DFT results

Q: What does r²SCAN+rVV10 give for a single Cr atom adsorbed on monolayer 1T-PtS₂?
A: The shortest interatomic distance to S at the equilibrium adsorption site (lowest in energy) is 2.40 Å, the vertical distance above the outermost atom of the clean surface, at the minimum-energy site is 1.40 Å, the net Bader charge at the lowest-energy adsorption site is 0.92 e and the adatom spin moment magnitude (Hirshfeld) at the preferred adsorption site is 4.33 Bohr magnetons.